DFT results

Q: What does r²SCAN give for trigonal Li3Be2In2F13 (lithium beryllium indium fluoride) in No. 149?
A: The magnetic moment per atom is 0.00 μB per atom.

Task: estimate the r2SCAN+rVV10 result for monoclinic AgNi2F6 (silver nickel fluoride) in No. 14.
Answer: magnetic moment per atom 0.00 μB per atom

Q: What does r²SCAN give for tetragonal Fe-Zn-Ga compound Fe6ZnGa in No. 123?
A: The magnetic moment per atom is 1.89 μB per atom.

Task: estimate the r²SCAN result for L21 Cu2MnSn.
Answer: magnetic moment per atom 1.03 μB per atom
In experiments on it, the saturation moment per atom is 1.03 μB (L2_1).

Task: estimate the r2SCAN+D4 result for triclinic H2SeO3 in No. 2.
Answer: magnetic moment per atom 0.00 μB per atom

Task: estimate the r²SCAN result for KCo3CrS5 in R3m.
Answer: magnetic moment per atom 0.00 μB per atom

Q: What does r²SCAN give for La2RhAu in Amm2?
A: The magnetic moment per atom is 0.00 μB per atom.

Task: estimate the r²SCAN result for orthorhombic Fe3VO6 (iron vanadium oxide) in No. 33.
Answer: magnetic moment per atom 0.00 μB per atom

Task: estimate the r2SCAN+rVV10 result for KSr2Mg2P3 in R-3m.
Answer: magnetic moment per atom 0.00 μB per atom

Q: What does r²SCAN give for LiTi2Cu4In in R-3m?
A: The magnetic moment per atom is 0.00 μB per atom.

Task: estimate the r²SCAN result for rhombohedral RbPdF6 (rubidium palladium fluoride) in No. 148.
Answer: magnetic moment per atom 0.12 μB per atom

Task: estimate the r²SCAN result for tetragonal Cu2ZnGeS4 in No. 111.
Answer: magnetic moment per atom 0.00 μB per atom

Task: estimate the r²SCAN result for rhombohedral Li6SrON2 in No. 166.
Answer: magnetic moment per atom 0.00 μB per atom

Q: What does r2SCAN+rVV10 give for rhombohedral Rb3W2I9 (rubidium tungsten iodide) in No. 160?
A: The magnetic moment per atom is 0.00 μB per atom.

Q: What does PBEsol give for TiNi6Al in P4/mmm?
A: The magnetic moment per atom is 0.00 μB per atom.

Q: What does HSE06 give for rhombohedral K4BeSb2 (potassium beryllium antimonide) in No. 166?
A: The magnetic moment per atom is 0.00 μB per atom.

Q: What does r2SCAN+U+rVV10 give for monoclinic Mn4AsCl5 in No. 10?
A: The magnetic moment per atom is 0.00 μB per atom.

Q: What does r2SCAN+U give for Fe3CrO6 in P-1?
A: The magnetic moment per atom is 0.20 μB per atom.

Q: What does r2SCAN+rVV10 give for triclinic Pb6Te5I2 in No. 2?
A: The magnetic moment per atom is 0.00 μB per atom.

Task: estimate the r²SCAN result for hexagonal ScMnP (scandium manganese phosphide) in No. 189.
Answer: magnetic moment per atom 0.97 μB per atom

Q: What does r²SCAN give for Cs2BaTa2O7 in I4/mmm?
A: The magnetic moment per atom is 0.00 μB per atom.

Task: estimate the r²SCAN result for tetragonal UOTe in No. 129.
Answer: magnetic moment per atom 0.67 μB per atom

Task: estimate the r²SCAN result for rhombohedral Mn-Ni-Pt compound Mn2Ni3Pt3 in No. 166.
Answer: magnetic moment per atom 1.32 μB per atom

Task: estimate the HSEsol result for rhombohedral AgSnSe2 (silver tin selenide) in No. 166.
Answer: magnetic moment per atom 0.00 μB per atom

Q: What does PBE give for cubic K3NaSe (potassium sodium selenide) in No. 221?
A: The magnetic moment per atom is 0.00 μB per atom.

Task: estimate the PBE result for Os3Rh in Pm-3m.
Answer: magnetic moment per atom 0.00 μB per atom

Task: estimate the r²SCAN result for monoclinic Mg2SiS4 in No. 7.
Answer: magnetic moment per atom 0.00 μB per atom

Task: estimate the r²SCAN result for tetragonal KCr2H6 (potassium chromium hydride) in No. 141.
Answer: magnetic moment per atom 0.04 μB per atom

Task: estimate the r2SCAN+U result for triclinic FePdF5 (iron palladium fluoride) in No. 2.
Answer: magnetic moment per atom 0.43 μB per atom

Task: estimate the r2SCAN+rVV10 result for tetragonal Sr-Ni-Sn compound SrNi4Sn2 in No. 140.
Answer: magnetic moment per atom 0.00 μB per atom

Q: What does r²SCAN give for orthorhombic Zr3Fe2H8 (zirconium iron hydride) in No. 65?
A: The magnetic moment per atom is 0.00 μB per atom.

Q: What does r²SCAN give for orthorhombic ordered Zr0.5Ti1.5BeB in No. 25?
A: The magnetic moment per atom is 0.00 μB per atom.